DFT results

DFT (PBEsol) gives P impurity at the hcp Ru (11-23)[1-100] symmetric tilt GB (GB solute coverage = 1.21 atoms nm⁻²) (remark: the same calculation in r2SCAN missed its lab check) a min. E$_{seg}$, E(most stable segregation site) − E(most stable site in bulk Ru) of -1.69 eV.